{"compound": "wurtzite gallium(III) nitride", "system": "Ca_Ga-Cd_Ga complex, charge -1, spin 1/2, about Cs symmetry, nucleus: Ga with 4 N at 1.90 to 1.94 Å, 1.9 Å from the atom with the most spin, mean of 2 alike", "method": "HSE06", "C_Q(⁶⁹Ga) [MHz]": 11.5, "quadrupolar asymmetry parameter η_Q": 0.53, "N↑ − N↓ in the atom's Voronoi cell [electrons]": -0.006, "integrated s spin density inside the atomic PAW sphere [electrons]": -0.005, "p-projected spin magnetization within the atom's PAW sphere [electrons]": -0.012, "integrated d spin density inside the atomic PAW sphere [electrons]": 0.009}
{"compound": "β-gallia", "space_group": "#12", "system": "Ta_Ga center, charge +1, spin 1/2, on the Ga site with 6 O at a mean 2.00 Å, about Cs symmetry, nucleus: Ga with 4 O at 1.82 to 1.89 Å, 3.49 Å from the atom with the most spin, mean of 2 alike", "method": "DD-PBE0 on HSE06 geometries", "remark": "sensitive to the k-mesh", "C_Q(⁶⁹Ga) [MHz]": 19.3, "N↑ − N↓ in the atom's Voronoi cell [electrons]": 0.001}